DFT results

Task: estimate the PBE+D3(BJ) result for TaTi3Se8 in No. 164.
Answer: unit cell dimension a 3.472 angstrom, unit-cell edge length c 23.70 angstrom, calculated density 6.418 g/cm³, avg. NN distance rNN 2.554 angstrom, shortest Ta nearest-neighbour distance 2.600 angstrom and longest Ta–neighbour distance in the first coordination sphere 2.600 angstrom